DFT results

SrPd2Tl2 in Pnma, (113) surface by r²SCAN -> surface energy γ 0.67 J m⁻²
CaZn7O8 in P3m1, (10-10) surface by the study of adsorption in HSE06+D4 (starting from r²SCAN's structures) -> energy of adsorption of hydrogen from D4-corrected HSE06 0.22 eV
silver cadmium gallium sulfide (AgCd3GaS5) in P1, #1, (021) face by band alignment in G0W0 (on r²SCAN's bands) (remark: a learned potential puts a cut that couldn't be used 0.07 J/m² lower) -> G0W0 ionization potential 7.04 eV, depth of the G0W0 conduction band minimum below the vacuum level at the most stable surface 4.74 eV
InSb7(PO4)8 in Cm, #8 by rev-vdW-DF2 -> density 4.41 g/cm³, formation energy ΔEcp relative to the most competing phases 19 meV/atom